First-principles data

crystal, symmetry, functional, result
Ba3CdU2S9, P-3m1, r2SCAN+rVV10, electron effective mass in the ab plane 2.4 m0; effective electron mass in the c direction 13 m0
CoNbTe2, P3m1, r2SCAN+rVV10, electron effective mass in the ab plane 0.96 m0; effective electron mass in the c direction 1.8 m0
Rb3AcNb2O8, P-3m1, r²SCAN, electron effective mass in the ab plane 0.49 m0; effective electron mass in the c direction 0.67 m0
V2O3F3, P1, r2SCAN+U, CB effective mass m_e* at 7° from the a* direction 21 m0
ZnNiSnO4, Imma, r2SCAN+U, effective electron mass in the c direction 0.27 m0; m_e* along a 0.28 m0; electron effective mass along b 0.28 m0
CsBiCuBr6, P1, r2SCAN+rVV10, electron effective mass along an axis tilted 26 degrees from [01−1] 3.0 m0; CB effective mass m_e* at 16° from the a* direction 6.1 m0; electron effective mass along an axis tilted 18 degrees from [011] 28 m0
Cs2PuBr2Cl4, I4/mmm, r2SCAN+rVV10, electron effective mass in the ab plane 29 m0; effective electron mass in the c direction 47 m0
LiLa(CO3)2, C2/c, r²SCAN, conduction-band effective mass at 11° from the a axis 13 m0; electron effective mass along b 15 m0; electron effective mass at 11° from c* 40 m0
GaSe2, P1, r2SCAN+rVV10, electron effective mass along an axis tilted 17 degrees from [11−1] 0.15 m0; electron effective mass along an axis tilted 16 degrees from [1−1−1] 0.71 m0; electron effective mass along an axis tilted 19 degrees from [101] 0.84 m0
KMgRuCl6, P312, r2SCAN+rVV10, electron effective mass in the ab plane 24 m0
BSF, Amm2, r2SCAN+rVV10, m_e* along a 0.27 m0; electron effective mass along b 2.1 m0; effective electron mass in the c direction 3.1 m0
ZnSbAsO6, P-31c, r²SCAN, electron effective mass in the ab plane 0.26 m0; effective electron mass in the c direction 0.31 m0